Formula; System; Method; Computed energy band gap [eV]; experiment
tetragonal perovskite BaTiO3; at 4 GPa; r2SCAN; 2.15; BaTiO3 (perovskite, P4mm) at ambient pressure: band gap 3.3 eV (approximate)